With r2SCAN on HSE06 geometries, we obtain for Te on Si's site next to a vacancy of Si in diamond cubic Si (Fd-3m) (charge 0, spin 1, about C3v symmetry, nucleus: Si with 4 Si at 2.36 Å, 3.95 Å from the atom with the most spin, mean of 3 alike) (remark: the ground state is unsure) a site spin magnetisation (Voronoi-cell integration) of 0.022 electrons.